First-principles data

1. monoclinic ordered Mg0.5Cd0.5S0.5Se0.5 in Cm, no. 8, neutral interstitial O (O_{i}), 36-atom cell: PBEsol+D3(BJ) calculated width of the largest electronic gap close to EF 1.505 eV, calculated highest occupied to lowest unoccupied eigenvalue gap 1.505 eV
2. tetragonal Cd2GeSe4 in I-4, no. 82, substitutional P on the Se site (P_{Se}), 1 in 20: GGA-PBEsol (remark: doubtful) calculated width of the largest electronic gap close to EF 0.434 eV